DFT results

CuOS2Sr2 (Immm) by MACE-MPA-0 (machine-learned potential) (remark: doubtful: the cell and its end members may not have kept one structure) -> excess enthalpy over a mechanical mixture of Immm Sr2CuO3 and Immm Sr2CuS3 55.03 meV per atom